Simulation summary

K2NaOBr (P4/mmm) by the RPA on the bulk modulus (on PBEsol's orbitals) -> RPA bulk modulus 24.5 GPa
La4Zn2O (I4/mmm), (116)-oriented surface by r2SCAN -> work function Φ 2.45 eV
Bi2SeS2 (Pnma) by rev-vdW-DF2 -> mean atomic volume 26.5 Å³ per atom
Ti3IrN (Cmcm), (011)-oriented surface by PBEsol -> γ_surf 2.29 J m-2
anti-Ruddlesden-Popper Sr4P2O by r2SCAN+rVV10 -> mean atomic volume 26.1 Å³ per atom
MnCu2Ag (Fm-3m), double counting: fixed, bands: r2scan, kelvin: 600 by r2SCAN+DMFT at 600 K with a fixed double counting, paramagnetic -> PM-state E_gap (DMFT) 0.0 eV, largest long-lived local moment of the paramagnet along a single axis from dynamical mean-field theory 3.62 Bohr magnetons, largest unscreened (instantaneous) local moment along one axis within DMFT 3.73 Bohr magnetons
BaSc2F8 (C2) by diffusion Monte Carlo on cohesion (with LDA's fixed nodes) -> atomisation energy per atom calculated with diffusion QMC 5.80 eV atom⁻¹
LiSiB (F-43m) by r2SCAN -> mean atomic volume 11.1 Å³ per atom